Calculated properties

Crystal, Space group, Method, Remark, ΔH_f [eV/atom]
monoclinic Ni2Mn, "C2/m, no. 12", DFT (PBEsol), not the ground state, -0.02
Ru2PdAl3, Cmmm, HSE06 hybrid DFT, doubtful: it includes the strain energy of another functional's geometry, -1.04
triclinic GaAgCaSe2S, "P1, no. 1", DFT-LDA, doubtful: it includes the strain energy of another functional's geometry, -0.93
HfSn3S8, R-3m, r2SCAN meta-GGA, -, -0.80